Simulation summary

crystal	space group	case	functional	remark	result
Si(100)(2×1)-H, one H atop each dimer atom	-	etch step (*Si)2(*SiH)SiH + HF(g) + H2O(g) → (*Si)2(*SiH)SiF + H2(g) + H2O(g) (HF replacing H, with H2O as the proton's relay), in-plane supercell area: 1.18 nm2	ωB97M-V//r2SCAN+rVV10	r2SCAN+rVV10 missed its lab check on barriers	barrier height measured from the adsorbed state 1.37 eV; energy of the transition state relative to the isolated reactants 0.65 eV; transition-state energy relative to the adsorbed products 2.03 eV; overall barrier including desorption (largest rise from any state to a later one) 1.37 eV
clean Ni(111) surface after uptake of 4.8 S atoms/nm²	-	in-plane supercell area: 0.62 nm2	r2SCAN+rVV10	-	mean QTAIM (Bader) atomic charge in the starting surface, surface Ni subsequently bonded to 1 added S -0.04 e; mean Bader charge of surface Ni bonded to 1 added S, after modification 0.10 e; average initial length of the Ni–Ni back bonds left unbroken by the modification, for surface Ni atoms that bond to 1 added S 2.445 Å; mean bond distance from surface Ni carrying 1 added S to its back-bonded Ni neighbors, intact bonds, after modification 2.453 Å
gaseous GeF2(OH)⁻	-	singlet, anion of: difluoro(hydroxo)germanium	ωB97X-D3(BJ)	-	centre-to-ligand Ge–F distance 1.837 Å; d(Ge–O) 1.849 Å; F–Ge–F interatomic angle 93 °; bond angle ∠(F–Ge–O) 96 °
interstitial H in amorphous In-Ga-Zn oxide (In:Ga:Zn = 2:1:1)	-	171-atom sample no. 1	HISS	a learned potential made the glass; the activation energy is too high, to judge by measurements	minimax barrier for long-range diffusion starting at the lowest-energy site, charge state +1 1.31 eV
HfO2:(Y,Nb) in the polar Pca2₁ phase, on 6.25% and 6.25% of cation sites respectively	-	(001) growth plane, -2% biaxial strain, disorder represented by a single quasi-random Hf28Y2Nb2O64 supercell	r²SCAN	not checked against measurements	calculated E_g (counting any defect levels) 3.56 eV
β-silicon nitride	-	C_i, net spin moment: 1 μB for charge -1, 0 μB for charge -2, metastable defect configuration for charge -1	r²SCAN	-	configuration-coordinate difference ΔQ between the q = -1 and q = -2 equilibrium geometries 3.04 amu^½ Å; largest atom displacement on changing charge state, -1/-2 0.54 Å
Cu	Fm-3m	jump of one solute Pt atom into a neighboring Cu vacancy, 2.53 Å jump with fractional vector 0, 0.5, 0.5	GGA-PBEsol	not checked against measurements	activation barrier for the jump 1.14 eV
an isolated pair of neutral Mg and Sr atoms	-	lowest electronic state found, relative to the separate atoms	scalar-relativistic ωB97M-V	not checked against measurements	interatomic potential at 1.8 Å 8.853 eV; interatomic potential at 2 Å 5.976 eV; interatomic potential at 2.2 Å 4.187 eV; interatomic potential at 2.4 Å 2.937 eV; interatomic potential at 2.6 Å 1.879 eV; interatomic potential at 2.8 Å 1.149 eV
SiMe3(NEt2) adsorbed on bare β-Mo2N(001)	-	adsorbed as the whole molecule, 0.69 per square nanometre	r2SCAN+rVV10	the surface is metastable, as it has a lower form	net Bader charge of the adsorbate -0.11 e; Δφ upon adsorption -0.99 eV
orthorhombic Pca2_1 ZrO2 doped with Sn on 6.25% of the cation sites, with uncompensated vacancies on 3.12% of the O sites	-	σ = 0, Zr30Sn2O62 SQS (one configuration), monodomain, direction 1 = longest axis, direction 3 = +P defined from the fluorite structure	r2SCAN+rVV10	not checked against measurements	C11 332 GPa; C22 339 GPa; C33 344 GPa; C23 114 GPa; C13 94 GPa; C12 118 GPa
gaseous FeI(CO)3⁺	-	quintet, cation of: tricarbonyliodoiron	ωB97X-D3(BJ)	a ground state's spin is unsure	lowest CO ligand spin population (Hirshfeld) 0.04; highest Hirshfeld spin population among the CO ligands 0.06
clean (110) surface of NiAl	-	C atom (bonded to 2 H, C and S) of intact adsorbed EtSH, coverage 1.08 × 10¹⁴ cm⁻²	r2SCAN ΔSCF on r2SCAN+rVV10 geometries	not checked against measurements	core-level C 1s binding-energy shift (relative to C bonded to 2 H, C and S in gaseous EtSH, after adding the adsorbate-free surface's work function) -1.36 eV; initial-state part of the C 1s shift (relative to C bonded to 2 H, C and S in gaseous EtSH, after adding the adsorbate-free surface's work function) 1.22 eV; final-state (screening) part of the C 1s shift (relative to C bonded to 2 H, C and S in gaseous EtSH, after adding the adsorbate-free surface's work function) -2.58 eV